Relaxed structures from a DFT study of the reaction La-O-H* + SiH(NMe2)3 → La-O-SiH(NMe2)2* + HNMe2 (next cycle's ligand exchange; following O-H* + LaCp3 → O-La(C5H5)2* + CpH and then O-La(C5H5)2* + H2O → O-La(C5H5)(OH)* + CpH and then O-La(C5H5)(OH)* + H2O → O-La(OH)2* + CpH; the grafted La is bonded to two O and two OH of the surface) on α-cristobalite SiO2(101) with 4.9 single silanols per nm²

They can include metastable forms, forms that only their symmetry keeps from distorting, and reference structures, such as a clean host or a free molecule. Many lattices were held, and may come from another functional. Learned potentials proposed many of the starting structures, and made any amorphous part.

A slab (4 C, 29 H, 1 La, 2 N, 66 O and 33 Si atoms), relaxed in r2SCAN+rVV10 with the first 40 atoms held:
135
Lattice="12.8567 0 0 -2.0524 12.6918 0 0 0 27.5" pbc="T T F"
H 7.08 2.814 6
H 3.353 5.987 6
H -0.375 9.16 6
H 8.755 12.333 6
H 1.73 0.184 6.474
H 10.859 3.357 6.474
H 7.132 6.53 6.474
H 3.405 9.703 6.474
O 5.86 1.102 7.332
O 2.133 4.275 7.332
O 11.262 7.448 7.332
O 7.535 10.621 7.332
Si 6.589 2.542 7.355
Si 2.862 5.715 7.355
Si -0.866 8.888 7.355
Si 8.264 12.061 7.355
Si 2.254 0.294 7.843
O 9.266 0.518 7.774
Si 11.383 3.467 7.843
O 5.539 3.691 7.774
Si 7.656 6.64 7.843
O 1.812 6.864 7.774
Si 3.929 9.813 7.843
O 10.942 10.037 7.774
O 0 2.816 7.898
O 9.129 5.989 7.898
O 5.402 9.162 7.898
O 1.675 12.335 7.898
Si 5.232 0.017 8.345
O 2.383 1.84 8.29
Si 1.505 3.19 8.345
O 11.512 5.013 8.29
Si 10.634 6.363 8.345
O 7.785 8.186 8.29
Si 6.907 9.536 8.345
O 4.058 11.358 8.29
O 7.806 2.577 8.414
O 4.078 5.75 8.414
O 0.351 8.923 8.414
O 9.48 12.096 8.414
Si 5.378 4.896 8.847
Si 1.649 8.064 8.848
Si 9.105 1.719 8.852
O 10.408 2.675 8.868
O 6.683 5.848 8.867
O 2.955 9.016 8.867
Si 10.777 11.236 8.853
O -0.775 12.191 8.867
O 5.301 0.66 9.818
O 10.68 6.995 9.826
O 6.906 10.186 9.827
O 1.533 3.786 9.854
O 1.436 7.458 10.328
O 10.551 10.651 10.343
O 8.902 1.153 10.353
O 5.174 4.347 10.353
Si 4.572 0.393 11.226
O 1.745 11.669 11.16
O 0.072 2.136 11.29
Si 0.903 3.532 11.321
O 9.212 5.341 11.25
Si 10.037 6.74 11.275
O 5.507 8.513 11.27
Si 6.291 9.935 11.295
O 3.59 1.631 11.541
O 9.02 7.944 11.618
O -0.089 4.758 11.684
O 5.28 11.119 11.721
Si 1.962 7.688 11.841
Si 9.38 1.347 11.886
Si 5.673 4.527 11.877
Si 11.098 10.827 11.859
O 3.432 7.038 12.028
O -0.288 10.195 12.002
O 10.834 0.684 12.112
O 7.146 3.889 12.087
O 2.111 9.251 12.186
O 9.523 2.91 12.29
O 5.806 6.081 12.324
Si 1.248 10.624 12.324
O -1.68 12.389 12.265
O 5.697 0.384 12.408
Si 12.38 1.068 12.384
Si 8.691 4.287 12.363
O 11.193 6.718 12.398
Si 4.952 7.453 12.366
O 7.486 9.931 12.385
O 2.04 3.477 12.478
Si 3.404 2.645 12.812
O 4.664 3.712 12.843
Si -0.311 5.916 12.8
O 0.943 6.931 12.842
Si 8.799 9.069 12.762
O 8.288 0.641 12.851
O 10.092 10.031 12.858
Si 5.011 12.245 12.863
O 1.461 11.273 13.756
O 12.513 1.693 13.883
O 8.942 4.886 13.86
O 5.174 8.085 13.859
H 8.753 5.821 14.016
H 4.841 8.981 14.006
H 0.474 2.168 14.075
O 3.382 1.857 14.19
O 8.535 8.328 14.196
H 5.867 2.814 14.263
O -0.474 5.302 14.293
O 4.651 11.736 14.319
H 7.166 1.992 14.406
H 7.599 8.304 14.436
H 11.549 4.844 14.452
O 6.304 2.145 14.819
La 4.663 0.072 14.918
H -1.045 12.478 15.014
H -0.712 10.755 15.186
C -0.858 11.683 15.74
H 1.145 9.522 16.311
H -1.743 11.588 16.384
H 2.073 1.384 16.527
N 0.347 11.998 16.521
C 2.257 0.574 17.241
Si 1.193 10.668 17.23
O 2.704 11.411 17.252
H 3.435 10.922 17.639
H 3.17 0.808 17.8
H 1.42 0.554 17.954
H 0.419 8.133 18.105
N 0.79 10.089 18.774
C 0.332 8.731 19.013
H -0.718 8.713 19.334
H 1.09 11.939 19.73
H 0.933 8.252 19.797
C 0.699 10.941 19.944
H -0.34 11.048 20.285
H 1.282 10.525 20.777
